Computed values

Formula & Space group & System & Theory & Remark & Result \\
\hline
GaAl3As4 & P-43m & interstitial As & r2SCAN with HSE06 band edges & further charges may be stable & (+/-) charge transition level above the VBM 1.08 eV; (+/-) charge transition level below the CBM 0.82 eV \\
TiW$_{7}$ & Im$\bar{3}$m & dilute limit of Cu doping & DFT (r2SCAN) & it replaces W & ΔH$_{sol}$ at saturation 1.67 eV; misfit volume ΔV -2.4 Å³ per solute atom \\
Mg$_{3}$O$_{4}$Zn & Cmmm & N at the O position (NO), 4h site at (0.25, 0, 0.5) & r2SCAN with HSE06 band edges & - & unpaired-electron count n$_{unp}$ at a net charge of +1 2; unpaired-electron count n$_{unp}$ at a net charge of 0 1; unpaired-electron count n$_{unp}$ at a net charge of -1 0.00 \\
AgBaFS & P4/nmm & F self-interstitial (F$_{i}$) & r2SCAN with HSE06 band edges & further charges may be stable & unpaired-electron count n$_{unp}$ at a net charge of 0 1; unpaired-electron count n$_{unp}$ at a net charge of -1 0.00 \\